First-principles data

| compound | system | method | remark | result |
|---|---|---|---|---|
| amorphous SiO2 with 4.1 OH per nm² | C atom (in C5H9N2, which has no bond to the surface; bonded to H and 2 N) of reacted 1,3-dimethylimidazol-2-ylidene (turned into C5H9N2 (with H from the slab, with no bond to the surface)), coverage 0.69 per nm² | r2SCAN ΔSCF on r2SCAN+rVV10 geometries | not checked against measurements; one small patch, and a learned potential made the glass; the surface is metastable, as it has a lower form; other products may be lower | core-level C 1s binding-energy shift (relative to C bonded to 2 N in gaseous IMe) 2.99 eV; initial-state part of the C 1s shift (relative to C bonded to 2 N in gaseous IMe) 3.57 eV; final-state (screening) part of the C 1s shift (relative to C bonded to 2 N in gaseous IMe) -0.58 eV |
| bare Ru(0001) | C atom (in C9H10O3Ru; bonded to O and Ru, and to 3 Ru of the surface) of reacted tricarbonyl(2,3-dimethylbutadiene)ruthenium (split into C8H10O2Ru (on Ru) and CO (on Ru)), coverage 0.99 per nm² | r2SCAN ΔSCF on r2SCAN+rVV10 geometries | not checked against measurements; other products may be lower | C 1s XPS chemical shift vs. C bonded to O and Ru in the free Ru(dmbd)(CO)₃ molecule, corrected by adding the bare surface's work function -2.86 eV; initial-state part of the C 1s shift (relative to C bonded to O and Ru in gaseous Ru(dmbd)(CO)3, after adding the adsorbate-free surface's work function) 0.40 eV; final-state (screening) part of the C 1s shift (relative to C bonded to O and Ru in gaseous Ru(dmbd)(CO)3, after adding the adsorbate-free surface's work function) -3.26 eV |
| non-crystalline HfO₂ carrying 6.7 OH per nm² of surface | C atom (bonded to 3 H and N; one of 8 alike) of intact adsorbed Sn(NMe2)4, coverage 0.84 per nm² | PBEsol ΔSCF on r2SCAN+rVV10 geometries | not checked against measurements; one small patch, and a learned potential made the glass; at best metastable, as a reacted form is lower; a bond of the surface opens | C 1s core-electron binding energy shift (ΔCEBE) relative to C attached to 3 H and one N in gaseous Sn(N(CH3)2)4 -0.55 eV |
| bare Si(100), with buckled dimers (p(2×2)) | C atom (bonded to 2 O and C, and to Si of the surface) of intact adsorbed acetic acid, coverage 0.85 per nm² | HSE06 ΔSCF on r2SCAN+rVV10 geometries | not checked against measurements | ΔE_B(C 1s) relative to C coordinated by 2 O and one C in AcOH gas -3.75 eV |